the Al-terminated θ-CuAl2(110) / 4 atomic planes of bcc Ta(110) / Al-terminated θ-CuAl2(110) junction, listed from the bottom up, matched at 4:10:4 surface cells, strained by up to 1.8%, each crystal's close-packed rows turned from the last one's by 3° then 3°; LAK + Landauer transport (remark: the same calculation in r2SCAN missed its lab check on sharp joins of pure metals; an idealized interface; a layer is distorted or partly rebuilt; may not be converged; a lower structure may exist); AR 2.23 fΩ m²; mean probability of electron backscattering at the interface 66.2 %; area-normalised Landauer conductance, G/A 0.2975 ×10¹⁵ S/m²